First-principles data

Crystal  Space group  Method  Average volume per atom [Å3/atom]
TaW₃  R3̄m  GGA-PBEsol  16.5